DFT results

[r²SCAN] cubic niobium carbide (NbC) (space group #225), tensile loading in the [100] direction, uniaxial stress state (remark: not checked against measurements; approximate; only a few wavevectors were tested): σ_true at first loss of stability (by phonon softening) = 24.9 GPa, nominal tensile strain at the onset of instability = 5.4 %
[r²SCAN] hexagonal tungsten carbide (WC) (space group #187), WC-type, uniaxial strain perpendicular to (0001), lateral lattice parameters fixed (remark: not checked against measurements; approximate; only a few wavevectors were tested): σ_true at first loss of stability (by phonon softening) = 84.0 GPa, nominal tensile strain at the onset of instability = 12.4 %
[r²SCAN] tetragonal niobium trialuminide (NbAl3) (space group #139), tI8 D0₂₂, stretched along [001] under uniaxial stress (remark: not checked against measurements; approximate; only a few wavevectors were tested): σ_true at first loss of stability (by phonon softening) = 29.5 GPa, nominal tensile strain at the onset of instability = 16.3 %
[r²SCAN] cubic calcium oxide (CaO) (space group #225), shear plane (111), shear direction [11-2], remaining stresses zero (remark: not checked against measurements; approximate; only a few wavevectors were tested): σ_true at first loss of stability (by phonon softening) = 15.2 GPa, shear strain (engineering) at the first loss of stability = 19.2 %